Simulation summary

We ran PET-MAD-S 1.6 (machine-learned potential) on GaAl3As4 (space group Amm2) (+2.4% biaxial strain in the (100) plane) and found that its wavenumber of the lowest-lying optical phonon at the Brillouin zone centre (negative if imaginary) is 70.21 cm-1.

When MgCd2CuO4 (space group P3m1) is calculated with MACE-MPA-0 (machine-learned potential), the wavenumber of the lowest-lying optical phonon at the Brillouin zone centre (negative if imaginary) is 34.94 cm-1.

We ran SevenNet-0 (machine-learned potential) on InAlO3 (space group R3, No. 146) and found that its wavenumber of the lowest-lying optical phonon at the Brillouin zone centre (negative if imaginary) is 103.8 cm-1.

When TiIr3Si3Ge (space group Pm, No. 6) is calculated with SevenNet-0 (machine-learned potential) (remark: doubtful: it relaxed to a cell whose proportions differ from the given one's by over 8%), the wavenumber of the lowest-lying optical phonon at the Brillouin zone centre (negative if imaginary) is 70.22 cm-1.

When NiB (space group P6_3/mmc, No. 194) (biaxial ε∥ = +3%, (0001) plane) is calculated with PBE, the wavenumber of the lowest-lying optical phonon at the Brillouin zone centre (negative if imaginary) is 213.5 cm-1.

We ran r2SCAN on GaAl2P2As (space group Imm2) (+1.5% shear strain between [001] and [100]) and found that its wavenumber of the lowest-lying optical phonon at the Brillouin zone centre (negative if imaginary) is 110.4 cm-1.

We ran PET-OMat-S (machine-learned potential) on MoNbSi2 (space group R-3m, No. 166) and found that its wavenumber of the lowest-lying optical phonon at the Brillouin zone centre (negative if imaginary) is 59.58 cm-1.

We ran MACE-MPA-0 (machine-learned potential) on SrHfRu2Si2 (space group P4mm, No. 99) and found that its wavenumber of the lowest-lying optical phonon at the Brillouin zone centre (negative if imaginary) is 68.72 cm-1.

We ran PBE on ordered Sc0.5In0.5N (space group P4/mmm, No. 123) (uniaxial strain ∥ [001]: +1.5%, transverse dimensions constant) and found that its wavenumber of the lowest-lying optical phonon at the Brillouin zone centre (negative if imaginary) is 142.2 cm-1.

When CeIr5 (space group P6/mmm) is calculated with MACE-MPA-0 (machine-learned potential), the wavenumber of the lowest-lying optical phonon at the Brillouin zone centre (negative if imaginary) is 16.27 cm-1.

When Ir2CoAl3 (space group C2/m) is calculated with SevenNet-0 (machine-learned potential), the wavenumber of the lowest-lying optical phonon at the Brillouin zone centre (negative if imaginary) is 70.29 cm-1.

When Pt2Ni3Cu5 (space group C2/m, No. 12) is calculated with EAM (force field), the wavenumber of the lowest-lying optical phonon at the Brillouin zone centre (negative if imaginary) is 68.12 cm-1.

When Ti2CSn MAX phase (+1.6% equibiaxial strain in (0001), other strain components zero) is calculated with PET-MAD-S 1.6 (machine-learned potential), the wavenumber of the lowest-lying optical phonon at the Brillouin zone centre (negative if imaginary) is 56.18 cm-1.

When SrGeN2 (space group P4/nmm) is calculated with AM05, the wavenumber of the lowest-lying optical phonon at the Brillouin zone centre (negative if imaginary) is 111.2 cm-1.

We ran PBEsol on ordered In0.5Al0.5N (space group P-6m2, No. 187) and found that its wavenumber of the lowest-lying optical phonon at the Brillouin zone centre (negative if imaginary) is -325.8 cm-1.

We ran SevenNet-0 (machine-learned potential) on YScInN3 (space group Imm2, No. 44) and found that its wavenumber of the lowest-lying optical phonon at the Brillouin zone centre (negative if imaginary) is 120.3 cm-1.

When a two-dimensional structure of ZrPI (in-plane strain: +1%, biaxial) is calculated with PET-MAD-S 1.6 (machine-learned potential), the wavenumber of the lowest-lying optical phonon at the Brillouin zone centre (negative if imaginary) is 81.46 cm-1.

When hcp Hf is calculated with vdW-DF2, the wavenumber of the lowest-lying optical phonon at the Brillouin zone centre (negative if imaginary) is 75.09 cm-1.

We ran PBE+D3(BJ) on Bi3InS3Se3 (space group R3m, No. 160) and found that its wavenumber of the lowest-lying optical phonon at the Brillouin zone centre (negative if imaginary) is 21.36 cm-1.

We ran rev-vdW-DF2 on TiAlC2 (space group P4/mmm, No. 123) and found that its wavenumber of the lowest-lying optical phonon at the Brillouin zone centre (negative if imaginary) is 202.8 cm-1.

We ran GFN1-xTB (tight binding) on GeSi7 (space group Pmm2) (+4.5% shear strain between [100] and [010]) and found that its wavenumber of the lowest-lying optical phonon at the Brillouin zone centre (negative if imaginary) is 92.27 cm-1.

When a two-dimensional structure of Mg2H2O3 (in-plane strain: +3%, biaxial) is calculated with PBEsol, the wavenumber of the lowest-lying optical phonon at the Brillouin zone centre (negative if imaginary) is 132.6 cm-1.

When Cd3BiO8 (space group R-3m, No. 166) is calculated with MACE-MPA-0 (machine-learned potential), the wavenumber of the lowest-lying optical phonon at the Brillouin zone centre (negative if imaginary) is 35.58 cm-1.

We ran r2SCAN on ThO2 (space group Fm-3m) (+5.4% shear strain between [001] and [110]) and found that its wavenumber of the lowest-lying optical phonon at the Brillouin zone centre (negative if imaginary) is 252.2 cm-1.